Simulation summary

When a dangling orbital on arsenic back-bonded to two Ga atoms close to where Al2O3 meets the As-terminated (001) face of GaAs (0.7 Å into the GaAs from interface 1, the upper As-terminated (001) face of GaAs against Al2O3, total charge -1, reaction: As-H + H in a bond of the channel → bare As + H2) is calculated with r²SCAN (remark: one path at one site in one model; the bonds that change differ from those named; the H2 is bound to the site; an end point may not be fully relaxed; not checked against measurements), the energy of the initial state relative to the neutral dangling bond alone, H2 in the gas and an electron at the conduction edge of GaAs is -1.41 eV.